{"formula": "Na4Rh3IrS8", "sg": "R-3m", "xc": "r²SCAN", "cell volume per atom [A^3/atom]": 17.7}
{"formula": "AcZn2VN4", "sg": "I-42m", "xc": "r²SCAN", "cell volume per atom [A^3/atom]": 13.2}
{"formula": "MgHfIrAl", "sg": "F-43m", "xc": "r²SCAN", "cell volume per atom [A^3/atom]": 16.3}
{"formula": "Ir₃S₈", "sg": "#148", "xc": "r²SCAN", "cell volume per atom [A^3/atom]": 16.7}